Calculated properties

r2SCAN+rVV10 + harmonic transition-state theory on rescaled r2SCAN geometries and vibrations gives B<sub>i</sub> diffusion in molybdenum (Im-3m, no. 229) (p(B<sub>2</sub>H<sub>6</sub>) = p(H<sub>2</sub>) = 1 bar, assuming a dilute solution and no compound formation) (remark: the same calculation in r2SCAN missed its lab check on diffusivities; beyond the dilute limit, so only a formal value) a log10 of the permeability in atoms/(m s) (800 °C) of 14.3. r2SCAN+rVV10 + harmonic transition-state theory on rescaled r2SCAN geometries and vibrations predicts that N<sub>i</sub> diffusion in titanium trialuminide (I4/mmm, no. 139) (parallel to the (001) plane, where diffusion is fastest, p(N<sub>2</sub>) = 1 bar, dilute limit, compound formation neglected) (remark: not checked against measurements; beyond the dilute limit, so only a formal value) has a log10 of the permeability in atoms/(m s) (100 °C) of 11.9, a log10 of the permeability in atoms/(m s) (400 °C) of 14.6 and a log10 of the permeability in atoms/(m s) (800 °C) of 16.0. RPBE + harmonic transition-state theory on rescaled r2SCAN geometries and vibrations predicts that C<sub>i</sub> diffusion in tungsten (Im-3m, no. 229) (p(CH<sub>4</sub>) = p(H<sub>2</sub>) = 1 bar, assuming a dilute solution and no compound formation) (remark: the same calculation in r2SCAN missed its lab check on diffusivities) has a log10 of the permeability in atoms/(m s) (100 °C) of -31.6, a log10 of the permeability in atoms/(m s) (400 °C) of -5.2 and a log10 of the permeability in atoms/(m s) (800 °C) of 7.3. r2SCAN+rVV10 + harmonic transition-state theory on rescaled r2SCAN geometries and vibrations gives He<sub>i</sub> diffusion in copper (Fm-3m, no. 225) (p(He) = 1 bar, dilute-solution approximation, compound formation neglected) (remark: not checked against measurements; rough, as the barrier is comparable to kT) a log10 of the permeability in atoms/(m s) (100 °C) of -42.6, a log10 of the permeability in atoms/(m s) (400 °C) of -16.2 and a log10 of the permeability in atoms/(m s) (800 °C) of -3.9. r2SCAN + harmonic transition-state theory gives Cl<sub>i</sub> diffusion in ditantalum nitride (P-31m, no. 162) (at rest Cl takes a site of N and pushes that atom out, in the fastest direction, within the (001) plane, under 1 bar each of HCl and H2, as if the solution stayed dilute and no compound formed) (remark: not checked against measurements; the lowest interstitial has a host atom off its site, which may take a high barrier to reach; the small cell strains the saddle, raising its energy; reaching this path from the most stable site may cost more) a log10 of the permeability in atoms/(m s) (100 °C) of -76.6, a log10 of the permeability in atoms/(m s) (400 °C) of -35.2 and a log10 of the permeability in atoms/(m s) (800 °C) of -15.9. r2SCAN+rVV10 + harmonic transition-state theory on rescaled r2SCAN geometries and vibrations gives Br<sub>i</sub> diffusion in copper dialuminide (I4/mcm, no. 140) (along the [001] axis of most rapid transport, exposed to HBr and H<sub>2</sub> at 1 bar each, treated as a dilute solid solution with no compound precipitation) (remark: not checked against measurements; the small cell strains the interstitial, raising its energy; the small cell strains the saddle, raising its energy; the whole cell distorts at a saddle, so it may depend much on the cell's size; one saddle of the network is mostly a move of host atoms, with an assumed prefactor; one hop wasn't confirmed by a DFT saddle, so a barrier may be higher) a log10 of the permeability in atoms/(m s) (100 °C) of -40.4, a log10 of the permeability in atoms/(m s) (400 °C) of -14.6 and a log10 of the permeability in atoms/(m s) (800 °C) of -2.6. r2SCAN + harmonic transition-state theory predicts that O<sub>i</sub> diffusion in palladium (Fm-3m, no. 225) (p(O<sub>2</sub>) = 1 bar, dilute-solution approximation, compound formation neglected) (remark: this method missed its lab check on diffusivities; run without spin, though r2SCAN would give the crystal moments) has a log10 of the permeability in atoms/(m s) (100 °C) of 0.1, a log10 of the permeability in atoms/(m s) (400 °C) of 8.1 and a log10 of the permeability in atoms/(m s) (800 °C) of 11.9. PBEsol + harmonic transition-state theory on rescaled r2SCAN geometries and vibrations predicts that I<sub>i</sub> diffusion in scandium trialuminide (Pm-3m, no. 221) (at rest I takes a site of Al and pushes that atom out, under 1 bar each of HI and H2, as if the solution stayed dilute and no compound formed) (remark: not checked against measurements; the small cell strains the interstitial, raising its energy; the small cell strains the saddle, raising its energy) has a log10 of the permeability in atoms/(m s) (100 °C) of -71.1, a log10 of the permeability in atoms/(m s) (400 °C) of -31.8 and a log10 of the permeability in atoms/(m s) (800 °C) of -13.5. PBEsol + harmonic transition-state theory on rescaled r2SCAN geometries and vibrations predicts that H migration by the interstitial mechanism in Ti2CN (I41/amd) (no tunneling, in the fastest direction, along [001], under 1 bar of H2, as if the solution stayed dilute and no compound formed) (remark: not checked against measurements) has a log10 of the permeability in atoms/(m s) (100 °C) of -6.6, a log10 of the permeability in atoms/(m s) (400 °C) of 4.9 and a log10 of the permeability in atoms/(m s) (800 °C) of 10.2. r2SCAN+rVV10 + harmonic transition-state theory on rescaled r2SCAN geometries and vibrations gives O migration by the interstitial mechanism in Rh (Fm-3m) (under 1 bar each of H2O and H2, as if the solution stayed dilute and no compound formed) (remark: the same calculation in r2SCAN missed its lab check on diffusivities) a log10 of the permeability in atoms/(m s) (100 °C) of -45.8, a log10 of the permeability in atoms/(m s) (400 °C) of -16.2 and a log10 of the permeability in atoms/(m s) (800 °C) of -2.4. RPBE + harmonic transition-state theory on rescaled r2SCAN geometries and vibrations predicts that N<sub>i</sub> diffusion in nickel monosilicide (Pnma, no. 62) (parallel to [100] (fastest direction), N<sub>2</sub> pressure of 1 bar, dilute-solution approximation, ignoring compound precipitation) (remark: not checked against measurements; one hop wasn't confirmed by a DFT saddle, so a barrier may be higher; reaching this path from the most stable site may cost more) has a log10 of the permeability in atoms/(m s) (100 °C) of -22.6, a log10 of the permeability in atoms/(m s) (400 °C) of -4.9 and a log10 of the permeability in atoms/(m s) (800 °C) of 3.4. PBEsol + harmonic transition-state theory on rescaled r2SCAN geometries and vibrations gives F<sub>i</sub> diffusion in hafnium nitride (Fm-3m, no. 225) (p(F<sub>2</sub>) = 1 bar, dilute-solution approximation, compound formation neglected) (remark: not checked against measurements) a log10 of the permeability in atoms/(m s) (100 °C) of -16.5, a log10 of the permeability in atoms/(m s) (400 °C) of -1.2 and a log10 of the permeability in atoms/(m s) (800 °C) of 6.0. PBEsol + harmonic transition-state theory on rescaled r2SCAN geometries and vibrations gives O<sub>i</sub> diffusion in Al<sub>3</sub>Ru<sub>2</sub> (I4/mmm, no. 139) (fast-diffusion direction, which lies in the (001) plane, H<sub>2</sub>O/H<sub>2</sub> atmosphere at 1 bar per gas, dilute-limit model excluding compound formation) (remark: not checked against measurements) a log10 of the permeability in atoms/(m s) (100 °C) of -1.0, a log10 of the permeability in atoms/(m s) (400 °C) of 8.6 and a log10 of the permeability in atoms/(m s) (800 °C) of 13.2. PBEsol + harmonic transition-state theory on rescaled RPBE geometries and vibrations gives F migration by the interstitial mechanism in Ni (Fm-3m) (ferromagnetic, under 1 bar of F2, as if the solution stayed dilute and no compound formed) (remark: not checked against measurements) a log10 of the permeability in atoms/(m s) (100 °C) of -13.5, a log10 of the permeability in atoms/(m s) (400 °C) of 0.7 and a log10 of the permeability in atoms/(m s) (800 °C) of 7.3. r2SCAN + harmonic transition-state theory gives C<sub>i</sub> diffusion in titanium disilicide (Fddd, no. 70) (a shortest and c longest, fastest direction ∥ [100], CH<sub>4</sub> and H<sub>2</sub> partial pressures of 1 bar each, dilute-solution approximation, neglecting compound formation) (remark: not checked against measurements) a log10 of the permeability in atoms/(m s) (100 °C) of -25.4, a log10 of the permeability in atoms/(m s) (400 °C) of -1.8 and a log10 of the permeability in atoms/(m s) (800 °C) of 9.4. r2SCAN + harmonic transition-state theory predicts that N<sub>i</sub> diffusion in ruthenium (P6<sub>3</sub>/mmc, no. 194) (parallel to [001] (fastest direction), N<sub>2</sub> pressure of 1 bar, dilute-solution approximation, ignoring compound precipitation) (remark: this method missed its lab check on diffusivities) has a log10 of the permeability in atoms/(m s) (100 °C) of -20.6, a log10 of the permeability in atoms/(m s) (400 °C) of -3.4 and a log10 of the permeability in atoms/(m s) (800 °C) of 4.6. r2SCAN + harmonic transition-state theory gives C<sub>i</sub> diffusion in iridium (Fm-3m, no. 225) (p(CH<sub>4</sub>) = p(H<sub>2</sub>) = 1 bar, assuming a dilute solution and no compound formation) (remark: this method missed its lab check on diffusivities) a log10 of the permeability in atoms/(m s) (100 °C) of -43.3, a log10 of the permeability in atoms/(m s) (400 °C) of -11.6 and a log10 of the permeability in atoms/(m s) (800 °C) of 3.4. RPBE + harmonic transition-state theory on rescaled r2SCAN geometries and vibrations predicts that Cl<sub>i</sub> diffusion in titanium nitride (Fm-3m, no. 225) (at rest Cl takes a site of N and pushes that atom out, under 1 bar each of HCl and H2, as if the solution stayed dilute and no compound formed) (remark: not checked against measurements; the small cell strains the interstitial, raising its energy; the small cell strains the saddle, raising its energy) has a log10 of the permeability in atoms/(m s) (100 °C) of -141.2, a log10 of the permeability in atoms/(m s) (400 °C) of -70.7 and a log10 of the permeability in atoms/(m s) (800 °C) of -37.9. r2SCAN + harmonic transition-state theory gives O<sub>i</sub> diffusion in ruthenium monosilicide (Pm-3m, no. 221) (p(O<sub>2</sub>) = 1 bar, dilute-solution approximation, compound formation neglected) (remark: not checked against measurements; reaching this path from the most stable site may cost more) a log10 of the permeability in atoms/(m s) (100 °C) of -12.7, a log10 of the permeability in atoms/(m s) (400 °C) of 0.9 and a log10 of the permeability in atoms/(m s) (800 °C) of 7.3. r2SCAN+rVV10 + harmonic transition-state theory on rescaled r2SCAN geometries and vibrations gives F<sub>i</sub> diffusion in AlN<sub>2</sub>Ti (I4<sub>1</sub>/amd, no. 141) (kick-out configuration with F in place of N at the energy minimum, transport along the fastest axis [001], HF/H<sub>2</sub> atmosphere with 1 bar of each gas, hypothetical dilute solution with no compound forming) (remark: not checked against measurements; reaching this path from the most stable site may cost more) a log10 of the permeability in atoms/(m s) (100 °C) of -57.5, a log10 of the permeability in atoms/(m s) (400 °C) of -24.0 and a log10 of the permeability in atoms/(m s) (800 °C) of -8.5.